| Crystal | Space group | Case | Functional | Result |
|---|---|---|---|---|
| LiCuInAlTe4 | I-4 | - | DFT (PBEsol) | frequency of the lowest Γ-point optical mode (negative values denote imaginary frequencies) 47.42 cm⁻¹ |
| Ta2Cu intermetallic | I4/mcm | - | EAM (force field) | frequency of the lowest Γ-point optical mode (negative values denote imaginary frequencies) 58.18 cm⁻¹ |
| ordered Sn0.1Si0.3Ge0.6 | Cm | [010], [100] shear strain component = +2.25% | DFT (PBEsol) | frequency of the lowest Γ-point optical mode (negative values denote imaginary frequencies) 62.16 cm⁻¹ |
| ordered Zn0.25Hg0.75Se | Amm2 | - | Stillinger-Weber (force field) | frequency of the lowest Γ-point optical mode (negative values denote imaginary frequencies) 47.99 cm⁻¹ |
| FeNi2Te4 | C2/m | at 7.5 GPa | r2SCAN meta-GGA | frequency of the lowest Γ-point optical mode (negative values denote imaginary frequencies) 61.31 cm⁻¹ |
| Rb2NaP | P63/mmc | +1.5% biaxial strain in the (0001) plane | DFT (PBEsol) | frequency of the lowest Γ-point optical mode (negative values denote imaginary frequencies) 53.08 cm⁻¹ |
| BaCaSn3O8 | Cm | - | r2SCAN meta-GGA | frequency of the lowest Γ-point optical mode (negative values denote imaginary frequencies) 102.7 cm⁻¹; mean electronic dielectric constant ε_∞ 3.520; isotropically averaged refractive index n(λ → ∞) 1.876 |
| CdPb3Se2STe | Cm | - | r2SCAN meta-GGA | frequency of the lowest Γ-point optical mode (negative values denote imaginary frequencies) 34.79 cm⁻¹ |
| Ca4SSe3 | Cmmm | -1.2% biaxial strain in the (001) plane | DFT (PBEsol) | frequency of the lowest Γ-point optical mode (negative values denote imaginary frequencies) 86.13 cm⁻¹; mean electronic dielectric constant ε_∞ 5.742; isotropically averaged refractive index n(λ → ∞) 2.396 |
| ordered Ga0.2Al0.8As0.6Sb0.4 | R3m | - | PET-OMat-S (machine-learned potential) | frequency of the lowest Γ-point optical mode (negative values denote imaginary frequencies) 37.76 cm⁻¹ |
| SrRh2P2 (strontium rhodium phosphide) | P3221 | - | DFT (PBEsol) | frequency of the lowest Γ-point optical mode (negative values denote imaginary frequencies) 107.0 cm⁻¹ |
| ordered In0.6Al0.4P0.6As0.4 | R3m | - | PET-OMat-S+D3(BJ) (machine-learned potential) | frequency of the lowest Γ-point optical mode (negative values denote imaginary frequencies) 35.62 cm⁻¹; Tr(κ_L)/3 at room temperature 15.45 W/(m K); κ_ph(300 K) perpendicular to the c axis 19.21 W/(m K); lattice contribution to the c-axis thermal conductivity at room temperature 7.915 W/(m K); mean phonon thermal conductivity κ_ph at room temperature, excluding phonon-isotope scattering 15.47 W/(m K) |